Simulation summary

TlLa4AlTiTa4O20 (P-1) by DFT-r2SCAN -> shear modulus 32 GPa, Young's modulus 79 GPa
yttrium diselenide (P4/nmm, #129) by DFT-r2SCAN -> energy of formation -1.79 eV/atom
Ag2ScS2Cl (P-3m1, #164) by DFT-HSE06 -> theoretical least direct gap 1.59 eV, theoretical band gap with spin-orbit coupling 1.54 eV
Ca2Mo3O8 (P-1) by r2SCAN+U -> energy of formation -2.47 eV/atom
Ti3Hg2B4 (P-3m1, #164), face: (0 0 1) by r2SCAN+rVV10 -> share of the equilibrium shape on {0001} 41 %
Mn5Pt5Sb4 (I-4, #82) by DFT-r2SCAN -> bulk modulus 101 GPa
zinc(II) carbonate (P4122, #91) by DFT-r2SCAN -> net moment 0.00 μB/atom
Ca4PbS5 (I4/m) by r2SCAN+rVV10 -> net moment 0.00 μB/atom